Li₂NiGe(110) surface (space group F-43m, No. 216), slab: large / BEEF-vdW, on RPBE's structures / adsorption energy ΔE_N calculated with the BEEF-vdW functional: -0.10 eV
Hg₂SO₄ (space group P2/c, No. 13) / DFT-r2SCAN / shear modulus G: 14 GPa / Young's modulus: 38 GPa
La₂LuZr₄S₁₀ (space group C2/m, No. 12), compare: mixture / BEEF-vdW / E_f (BEEF-vdW): -1.862 eV per atom / BEEF-vdW ensemble spread in E_form: 0.152 eV per atom / ensemble error estimate for the energy with respect to the mixture of competing phases: 14 meV/atom / ensemble fraction with E < E(competing-phase mixture): 2 %
Ni₂CuSi(100) surface (space group I4/mmm, No. 139), no spin / DFT-PBEsol / surface energy γ: 2.0 J/m²
Sr₂₀Ge₁₁ (space group Amm2, No. 38) / DFT-r2SCAN / shear modulus G: 22 GPa / Young's modulus: 53 GPa
Sc₃SbTe (space group P4/nmm, No. 129) / DFT-r2SCAN / area-averaged γ of the equilibrium crystal shape (ECS): 0.48 J/m² / area fraction of the dominant facet family in the Wulff shape: 57 % / Wulff shape flatness: 2.84 / elongation ratio of the Wulff shape: 1 / sphericity (Wulff construction): 0.74 / 5 nm particle formation energy: -0.941 eV per atom
Ni₈Zn₆SnGe(001) surface (space group C2/m, No. 12), slab: large / DFT-r2SCAN / DFT-r2SCAN adsorption energy of atomic hydrogen: -0.31 eV / DFT-r2SCAN adsorption energy of atomic oxygen: 0.88 eV / r2SCAN adsorption energy of H relative to that of O: -1.20 eV
Na₂Si₄O₉ (space group P2₁/c, No. 14), element: Si / r²SCAN-L / average ²⁹Si isotropic magnetic shielding: 409 ppm / intersite ²⁹Si chemical shielding spread: 7 ppm
Sc₂Mg₁₃Si (space group P2₁/m, No. 11) / DFT-r2SCAN / D_calc: 1.99 g cm⁻³ / energy of cohesion: 2.27 eV per atom / DOS at E_F: 0.431 per eV per atom
Mo3CoPt2 (space group Pmma) / DFT-PBEsol / shear modulus G: 148 GPa / Young's modulus: 381 GPa
Os3As2S4 (space group P21/c) / r²SCANh / mean atomic volume: 16 Å³/atom
MgRu₂OsSi₄ (space group P-1, No. 2) / DFT-HSE06 / calculated band-gap energy: 0.7 eV
Ta₄S (space group P4/nmm, No. 129) / r²SCAN+D4 / formation energy from the elements: -0.4 eV per atom
MgZnO2 (space group I41/amd) / DFT-HSE06 / formation energy from the elements: -2.1 eV per atom
LiAlSiO₄ (space group Pc, No. 7) / DFT-r2SCAN / depth of the hole polaron level: 2.55 eV / hole self-trapping energy: 1.03 eV / depth of the self-trapped hole level on O: 2.55 eV
Zn₅NiS₅ (space group I-4, No. 82) / DFT-HSE06 / magnetic moment per atom: 0.0 μ_B/atom
Ca₃MgCdO₅ (space group Cm, No. 8) / r²SCAN, without spin-orbit coupling, over all directions / average electron effective mass: 0.40 m₀
RbSnBr₃ (space group Pnma, No. 62) / HSE06+D3 / calculated E_g^dir: 1.56 eV / calculated band gap including spin-orbit coupling: 1.34 eV / D_calc: 4.18 g cm⁻³ / formation energy ΔE_cp relative to the most competing phases: 20 meV/atom
Mg15BeO16 (space group Cm) / r²SCAN0 / calculated band-gap energy: 7.8 eV
Ba5B18 (space group P4/mmm) / r²SCAN+rVV10 / mean atomic volume: 15 Å³/atom
V₃Re₄N₅(10-10) surface (space group P-6m2, No. 187) / DFT-r2SCAN / surface energy γ: 3.2 J/m²
InAlO3 (space group C2/m) / DFT-PBEsol / formation energy from the elements: -2.3 eV per atom
CsReSiN₄(0001) surface (space group P-3m1, No. 164) / r²SCAN+rVV10 / VBM depth below vacuum: 4.1 eV
TbNiGe (space group Pnma, No. 62) / DFT-r2SCAN / D_calc: 9.09 g cm⁻³ / formation energy ΔE_cp relative to the most competing phases: -34 meV/atom / DOS at E_F: 0.59 per eV per atom